Calculated properties

PET-OMAD-S (machine-learned potential) run on SnCdPb3Te5 (space group R3m, #160) finished: lowest zone-centre optic mode frequency (negative when imaginary) = 32.19 cm^-1
DFT-PBEsol run on V3Ge2Sn (space group P3m1, #156) (remark: doubtful) finished: E_f = 0.39 eV per atom
DFT-HSE06 run on Ga5N2As3 (space group R3m, #160) finished: mean density of states in a window of roughly ±0.2 eV centred on EF = 0.068 states/eV per atom
DFT (LDA) run on Bi2Ca3 (space group R-3, #148) (remark: doubtful: it includes the strain energy of another functional's geometry) finished: E_f = -0.95 eV per atom; vs measured: Bi2Ca3 (phase not stated): formation enthalpy = -528 kJ/mol
BLYP run on RhCaSi (space group P4/nmm, #129) finished: lowest zone-centre optic mode frequency (negative when imaginary) = 140.3 cm^-1
DFT-HSE06 run on Zr4PdAg3 (space group P4/mmm) finished: calculated band-gap energy = 0.00 eV
DFT-PBEsol run on CdZnLa2Cs2Te6 (space group Amm2, #38) (remark: doubtful) finished: conduction-band effective mass = 0.34 m0
r2SCAN+rVV10 run on Na2MoBr6 (space group R-3) (remark: without LO-TO splitting) finished: top zone-centre optical mode = 226 cm^-1